Formula  Symmetry  Case  Method  Remark  Surface formation energy [J m-2]
Ca2Rh  I4/mcm  (100) surface, 10.4 Å film  r²SCAN+SOC  -  0.53
rock-salt ScSe (110)  -  21.0 Å film  LDA  doubtful: it includes the strain energy of another functional's geometry  1.05
tetragonal Mg4Rh3Cu (100)  I4/mmm, #139  10.9 Å film  HISS  doubtful: it includes the strain energy of another functional's geometry  1.53
orthorhombic Y2Te3 (100)  Fddd, #70  8.6 Å film  r²SCAN+SOC  doubtful: it includes the strain energy of another functional's geometry  0.70
tetragonal Hf4Mn (110)  I4/m, #87  10.9 Å film  vdW-DF-cx  doubtful: it includes the strain energy of another functional's geometry  1.87
hexagonal NbMnAs (10-10)  P-62m, #189  16.7 Å film  HSE06  not the ground state; doubtful: it includes the strain energy of another functional's geometry  1.41
orthorhombic SrCaHgAs2 (100)  Cmc21, #36  8.7 Å film  MACE-MPA-0 (machine-learned potential)  -  0.78
tetragonal Ta2Ru3IrAl2 (110)  P4mm, #99  6.5 Å film  HSE06  doubtful: it includes the strain energy of another functional's geometry  2.40
trigonal Na6OTe2 (10-10)  P-3m1, #164  5.9 Å film  MS0  doubtful: it includes the strain energy of another functional's geometry  0.43
rhombohedral Ba2IrNiZn6 (11-20)  R-3m, #166  9.9 Å film  PET-OMat-S (machine-learned potential)  -  0.76
tetragonal MgTiTa (110)  P4/nmm, #129  9.2 Å film  HSEsol  doubtful: it includes the strain energy of another functional's geometry  1.87
Cd4HgS4Se  Cm  (010) surface, 8.3 Å film  r²SCAN+rVV10  -  0.50
orthorhombic Sc6PtCu5 (010)  Cmmm, #65  13.6 Å film  HSE06  doubtful: it includes the strain energy of another functional's geometry  1.41
rhombohedral ordered In0.2Al0.8As0.2Sb0.8 (11-20)  R3m, #160  8.7 Å film  LDA  doubtful: it includes the strain energy of another functional's geometry  0.63
rhombohedral B5PAs3Sb (11-20)  R3m, #160  6.8 Å film  LDA  doubtful: it includes the strain energy of another functional's geometry  1.61
orthorhombic VNi3 (001)  Pmmn, #59  8.7 Å film  SOGGA  -  2.77
trigonal MgCuAs (11-20)  P3m1, #156  6.2 Å film  HSE06  doubtful: it includes the strain energy of another functional's geometry  0.69
tetragonal BaRuIrGe2 (100)  I-4m2, #119  4.3 Å film  HSE06  doubtful: it includes the strain energy of another functional's geometry  1.48
AgNiS2  P63/mmc  (11-20) surface, 5.0 Å film  SG4  doubtful: it includes the strain energy of another functional's geometry  0.58
orthorhombic Sc3As2 (010)  Pnma, #62  7.7 Å film  MACE-MPA-0 (machine-learned potential)  -  1.35
orthorhombic CsAlCl4 (100)  Pnma, #62  5.8 Å film  r2SCAN  -  0.08
hexagonal LaH3O3 (0001)  -  3.8 Å film  r²SCAN+D3(BJ)+SOC  -  0.62
monoclinic Ba8Pt3Pd2 (110)  C2/m, #12  22.9 Å film  HISS  doubtful: it includes the strain energy of another functional's geometry  0.41
monoclinic AuAg6Zn2 (110)  C2/m, #12  11.4 Å film  r²SCAN+SOC  doubtful: it includes the strain energy of another functional's geometry  1.09